First-principles data

At the r2SCAN+rVV10 level, P21/c HfO2 with 6.25% of the cations replaced by Sc and 6.25% by V (stress-free, one quasi-random Hf28Sc2V2O64 cell) shows a mean BEC of Sc of 3.99 e, a mean BEC of Hf of 5.19 e, a mean BEC of V of 5.61 e and a mean BEC of O of -2.57 e.